compound & case & theory & remark & result \\
\hline
Ga vacancy near the Al2SiO5/GaN(0001) interface & in GaN, 1.5 Å from interface 2 (GaN (000-1), N face, against Al2SiO5), 4 N neighbours & TASK & one site in one model; one charge is only metastable; the defect moves or rebonds away from this site; includes a wider rearrangement of the stack; not converged with the cell's size; the same calculation in HSE06 missed its lab check & (+4/+3) charge transition level above the VBM of GaN -0.18 eV \\
an O vacancy near the interface of SiO2 on GaN(1-100) & 5.4 Å into the amorphous SiO2 from interface 1, at a site bonded to 2 Si & r²SCAN & one site in one model; a metastable level in HSE06; the same calculation in HSE06 missed its lab check & (+2/+1) charge transition level above the VBM of GaN 0.92 eV \\
gallium vacancy in the vicinity of the interface between a pseudomorphic Al0.5Ga0.5N layer and GaN(0001) & 1.0 Å inside Al0.5Ga0.5N, measured from interface 2 with the N-polar (000-1) face of GaN, bonded to 4 N & HSE06 & one site in one model; a metastable level; a broken-symmetry spin state; this method missed its lab check & (+1/0) charge transition level above the VBM of GaN 0.61 eV; trap depth below the GaN conduction band edge, +1/0 transition 2.60 eV; (+1/0) charge transition level above the VBM of Al0.5Ga0.5N 0.98 eV; trap depth below the Al0.5Ga0.5N conduction band edge, +1/0 transition 3.17 eV \\
calcium on the gallium site near the Al2O3/GaN(0001) interface & in the GaN, 3.3 Å away from interface 1 with Al2O3, gallium face (0001) & HISS & one site in one model; a metastable level in HSE06; involves a charge at which the stack's own anions bond to each other; the same calculation in HSE06 missed its lab check & (+1/0) charge transition level above the VBM of GaN 1.15 eV \\
nitrogen vacancy near the interface of (1-100)-oriented GaN with Si3N4 & 2.5 Å deep in the a-Si3N4 layer measured from interface 2, bonded to 3 Si & HISS & one site in one model; the same calculation in HSE06 missed its lab check & (+1/0) charge transition level above the VBM of GaN 3.50 eV \\
near-interface H_i at the GaN(0001)/HfO2 interface & Ga-face (0001) GaN/amorphous HfO2 interface 1, 3.9 Å on the a-HfO2 side, bonded to 1 O in charge state +1, to 3 Hf in charge state -1 & HSE06 & one site in one model; one charge is only metastable; the glass itself may hold the carrier; includes a wider rearrangement of the stack; its depth differs with its charge; this method missed its lab check & (+1/-1) charge transition level above the VBM of GaN 3.77 eV; trap depth below the GaN conduction band edge, +1/-1 transition -0.56 eV; ε(+1/-1) − E_VBM, a-HfO2 4.62 eV; E_C − E_t (+1/-1, a-HfO2) 0.93 eV \\
Al vacancy near the interface of pseudomorphic Al0.25Ga0.75N on GaN(0001) & 6.1 Å inside Al0.25Ga0.75N, measured from interface 2 with the N-polar (000-1) face of GaN, bonded to 4 N & TASK & one site in one model; the same calculation in HSE06 missed its lab check & (0/-1) charge transition level above the VBM of GaN 0.85 eV; (-1/-2) charge transition level above the VBM of GaN 1.26 eV \\